compound & symmetry & method & formation energy [eV per atom] \\
\hline
rhombohedral CoRh$_4$ & R$\bar{3}$m, #166 & r2SCAN & 0.03 \\
monoclinic Sr$_2$Au$_2$Bi$_3$ & C2/m, #12 & r2SCAN+rVV10 & -0.60 \\
tetragonal SrCaCu$_2$F$_8$ & I$\bar{4}$, #82 & r2SCAN & -2.98 \\
cubic ScFe$_4$Sn & F$\bar{4}$3m, #216 & r2SCAN & -0.11 \\
orthorhombic CsZnMnF$_6$ & Imma, #74 & r2SCAN+U & -2.85 \\
triclinic K$_6$U$_2$Mo$_4$O$_{21}$ & P$\bar{1}$, #2 & r2SCAN & -2.53 \\
Cu2Fe3Nb(PO4)6 & P1 & r2SCAN+U & -2.19 \\
tetragonal MgBeS$_2$ & P$\bar{4}$m2, #115 & r2SCAN & -1.34 \\
orthorhombic AgZrSnS$_4$ & Imma, #74 & r2SCAN & -0.97 \\
orthorhombic Rb$_2$HfS$_3$ & Cmcm, #63 & r2SCAN+rVV10 & -1.74 \\
orthorhombic TlAgPuTe$_3$ & Cmcm, #63 & r2SCAN+rVV10 & -0.72 \\
hexagonal Sc$_3$Au$_5$ & P$\bar{6}$2m, #189 & r2SCAN & -0.78 \\